{"formula": "perovskite-type BEuRh3", "xc": "PBEsol", "energy to lift an f electron into the empty bands, in the Hubbard-I limit [eV]": 5.7}